First-principles data

At the rVV10 level, ScMo2Al2In2 (Imm2) (remark: doubtful: it includes the strain energy of another functional's geometry) shows an enthalpy of formation of -0.04 eV/atom.
At the PBEsol level, Ni2AlP (P21/c) shows an enthalpy of formation of -0.62 eV/atom.
According to PBEsol, CaZnPH (P63mc) has an enthalpy of formation of -0.74 eV/atom.
At the optB86b-vdW level, Cu6BiAsS8 (F-43m) (remark: doubtful: it includes the strain energy of another functional's geometry) shows an enthalpy of formation of -0.29 eV/atom.